Calculated properties

When iPrOH adsorbed on hydroxylated monoclinic HfO2(-111), with 2.3 terminal OH and 2.3 bridging OH per nm² (coverage 0.76 per nm², intact) is calculated with RPBE-D3//r2SCAN+rVV10 (remark: not checked against measurements), the adsorption energy (negative if bound) is -1.25 eV.
We ran HSE06-D3//r2SCAN+rVV10 on Mo(C₆H₆)₂ adsorption on Si(100)-2×1 with a single Cl on each atom of every dimer (coverage 0.85 per nm², intact) (remark: not checked against measurements; the program warned about an electronic state; the gap nearly closes, so it's sensitive to the cell and method) and found that its adsorption energy (negative if bound) is -0.80 eV.
We ran r2SCAN+rVV10 on Si₂H₆ on the α-cristobalite SiO₂(101) facet with 4.9 Si–CH₃ moieties per nm² (coverage 0.61 per nm², intact) (remark: not checked against measurements) and found that its adsorption energy (negative if bound) is -0.26 eV.
When AlCl3 adsorbed on chlorinated α-Al2O3(0001), with 5.1 terminal Cl and 5.1 bridging OH per nm² (coverage 0.73 per nm², intact) is calculated with rev-vdW-DF2//r2SCAN+rVV10 (remark: not checked against measurements; counts from the monomer, though the vapour can be largely dimers), the adsorption energy (negative if bound) is -0.60 eV.
We ran RPBE on CF on Ru(0001) with every fcc hollow filled by H (coverage 0.99 per nm², intact) (remark: not checked against measurements; at best metastable, as a reacted form is lower in r2SCAN+rVV10; a bond of the surface opens) and found that its adsorption energy (negative if bound) is -3.62 eV.
When N₂ on Mo(321) is calculated with r2SCAN+rVV10//rev-vdW-DF2 (remark: the same calculation in rev-vdW-DF2 missed its lab check), the adsorption energy E_ads (negative = bound) is -2.03 eV and the formation energy relative to NH₃(g) and H₂(g) is -0.05 eV.